Computed values

1. orthorhombic calcium silicon nitride, nitrogen-on-silicon antisite (NSi), Wyckoff position 8c at (0.23, 0.52, 0.81): r²SCAN with HSE06 band edges (remark: further charges may be stable) zero-phonon line for hole capture in charge state -2 2.59 eV, relaxation energy for hole capture in charge state -2 1.01 eV, mean phonon energy E_ph for capture of a hole by the -2 charge state 78 meV, classical energy barrier for hole capture by multiphonon emission at charge -2 0.62 eV, luminescence peak if a centre of charge -2 captures a hole radiatively 1.58 eV, emission linewidth at 300 K for hole capture by the -2 charge state 0.70 eV